Calculated properties

According to PBEsol ΔSCF on r²SCAN+rVV10 geometries, a surface Ti atom (bonded to 2 F and 4 O, and to O of the adsorbate; 1.5 Å below the adsorbate-free surface's top heavy atom) beside intact adsorbed acetic acid on fluorinated (101) surface of anatase TiO2 carrying 5.2 terminal (singly bonded) and 5.2 bridging F per nm² (areal coverage of 0.86 per square nanometer) (remark: its lab check passed, but had no case like this; its calibration, in a metal, may not carry over; functionals disagree widely; less sure for a transition metal in a compound) has a Ti 2p3/2 core-level binding energy (CLBE, from the surface's pre-adsorption vacuum level, aligned to one measured peak) of 465.34 eV.
According to RPBE ΔSCF on r²SCAN+rVV10 geometries, a surface Ti atom (bonded to 3 N, and to 2 O of the adsorbate; 0.1 Å above the adsorbate-free surface's top heavy atom) beside reacted RuO4 (split into Ru (on Ti) and 4 × O (on Ti)) on bare TiN(111), ending in Ti (areal coverage of 1.08 per square nanometer) (remark: its lab check passed, but had no case like this; its calibration, in a metal, may not carry over; other products may be lower) has an EB(Ti 2p3/2) (EF = 0, calibrated to one experimental line) of 454.84 eV.